Calculated properties

We ran r2SCAN meta-GGA on Cs3GaF6 (space group P-1) and found that its energy of formation is -3.04 eV per atom.
We ran rVV10 on MgPt$_{3}$Se$_{8}$ (space group #166) and found that its energy of formation is -0.35 eV per atom.